First-principles data

Formula & Space group & Case & Theory & Remark & Result \\
\hline
lead(II) selenide (PbSe) & - & 2D sheet, +1% uniaxial strain in its plane, at right angles to a shortest lattice vector, other dimensions held & r2SCAN & without LO-TO splitting & highest phonon wavenumber at q = 0 (without LO–TO splitting) 180 cm^-1 \\
PdNiSi2 & P21/m & +1.5% biaxial strain in the (001) plane & LDA & - & density of states within about 0.2 eV of the Fermi energy 0.294 states/eV per atom \\
Al$_{3}$ScN$_{4}$ & Pm, no. 6 & - & PET-OMat-S (machine-learned potential) & - & atomic volume 12 Å³/atom \\
SrGeMoO$_{6}$ & P312, no. 149 & -2.25% biaxial strain in the (11-20) plane & PBE & - & electron band mass 0.81 mₑ \\
indium(II) telluride (InTe) & Fm-3m, no. 225 & -3.6% biaxial strain in the (001) plane, other dimensions held & PET-OMat-S (machine-learned potential) & - & E(ε) − E(0) 28.43 meV atom⁻¹; mean in-plane normal stress in the tension-positive convention -4.510 GPa \\
Nb$_{2}$WC$_{3}$ & P-3m1, no. 164 & at 10 GPa & PBE & - & change in cell volume -2.889 % \\
TaRuCoNi & F-43m & - & PBE+rVV10L & - & formation energy from the elements 0.0 eV atom⁻¹ \\
SnSeTe & - & 2D sheet & rSCAN & - & calculated band-gap energy 0.0 eV \\
Ca$_{4}$PI$_{5}$ & I4/mmm, no. 139 & - & PBE+D3(BJ) & - & formation energy from the elements -1.7 eV atom⁻¹ \\
CaCl2 & - & sheet & HSE06 & - & calculated band-gap energy 7.4 eV \\
BeK$_{4}$As$_{2}$ & R-3m, no. 166 & - & LDA & doubtful & hole effective mass (harmonic mean over directions) 2.150 mₑ \\
ReCsS$_{4}$ & I4$_{1}$/amd, no. 141 & - & MACE-MPA-0+D3(BJ) (machine-learned potential) & - & elastic tensor component C$_{44}$ 9.46 GPa; ν (Hill average) 0.315; polycrystalline longitudinal sound velocity 2.814 km/s; polycrystalline shear wave velocity 1.462 km/s; θ$_{D}$ from elastic constants 153.5 K \\